Calculated properties

## fluorite-type cobalt disilicide (Fm-3m, no. 225), (111) biaxial strain, ε = -1%
r2SCAN+rVV10 results
resistivity times mean free path, ρλ (in the basal plane): 9.152 10⁻¹⁶ Ω m²
resistivity times mean free path, ρλ (along c): 9.416 10⁻¹⁶ Ω m²
energy relative to the unstrained cell: 2.905 meV/atom
mean in-plane stress, positive in tension: -3.762 GPa

## tetragonal Hf₂AgCu (P4mm, no. 99)
r2SCAN meta-GGA results
resistivity times mean free path, ρλ (in the basal plane): 11.78 10⁻¹⁶ Ω m²
resistivity times mean free path, ρλ (along c): 17.97 10⁻¹⁶ Ω m²

## Ti3MoRh2 (P4/mmm)
DFT (PBEsol) results
resistivity times mean free path, ρλ (in the basal plane): 11.00 10⁻¹⁶ Ω m²
resistivity times mean free path, ρλ (along c): 19.00 10⁻¹⁶ Ω m²
Poisson's ratio (Hill average): 0.367
longitudinal speed of sound in a polycrystal: 5.770 km/s
transverse speed of sound in a polycrystal: 2.646 km/s
elastic Debye temperature: 362.3 K

## tetragonal calcium diazenide (CaN₂) (I4/mmm, no. 139), constrained to the SrN₂ lattice
GAM results
resistivity times mean free path, ρλ (in the basal plane): 17.03 10⁻¹⁶ Ω m²
resistivity times mean free path, ρλ (along c): 8.062 10⁻¹⁶ Ω m²

## CdSnTe2 (R-3m), on the lattice of MgSnTe2
DFT (PBEsol) results
resistivity times mean free path, ρλ (in the basal plane): 27.86 10⁻¹⁶ Ω m²
resistivity times mean free path, ρλ (along c): 26.93 10⁻¹⁶ Ω m²

## TiPdCu (I4mm), on the lattice of HfPdCu
DFT (PBEsol) results
resistivity times mean free path, ρλ (in the basal plane): 14.18 10⁻¹⁶ Ω m²
resistivity times mean free path, ρλ (along c): 18.01 10⁻¹⁶ Ω m²

## trigonal Sc₂N (P-3m1, no. 164)
r2SCAN meta-GGA results
resistivity times mean free path, ρλ (in the basal plane): 12.56 10⁻¹⁶ Ω m²
resistivity times mean free path, ρλ (along c): 16.45 10⁻¹⁶ Ω m²

## tetragonal AlZr₂Ti (P4/mmm, no. 123), constrained to the MgZr₂Ti lattice
r2SCAN meta-GGA results
resistivity times mean free path, ρλ (in the basal plane): 12.00 10⁻¹⁶ Ω m²
resistivity times mean free path, ρλ (along c): 17.67 10⁻¹⁶ Ω m²

## NiAs-type scandium monotelluride
r2SCAN meta-GGA results
resistivity times mean free path, ρλ (in the basal plane): 28.78 10⁻¹⁶ Ω m²
resistivity times mean free path, ρλ (along c): 12.68 10⁻¹⁶ Ω m²

## rhombohedral ordered YTe₀.₅S₀.₅ (R-3m, no. 166)
DFT (PBEsol) results
resistivity times mean free path, ρλ (in the basal plane): 30.48 10⁻¹⁶ Ω m²
Poisson's ratio (Hill average): 0.291
longitudinal speed of sound in a polycrystal: 4.809 km/s
transverse speed of sound in a polycrystal: 2.612 km/s
elastic Debye temperature: 300.5 K

## TiW2Ga (P4/mmm)
DFT (PBEsol) results
resistivity times mean free path, ρλ (in the basal plane): 10.41 10⁻¹⁶ Ω m²
resistivity times mean free path, ρλ (along c): 13.81 10⁻¹⁶ Ω m²

## tetragonal Hf₂Zn (I4/mmm, no. 139)
r2SCAN meta-GGA results
resistivity times mean free path, ρλ (in the basal plane): 10.66 10⁻¹⁶ Ω m²
resistivity times mean free path, ρλ (along c): 21.11 10⁻¹⁶ Ω m²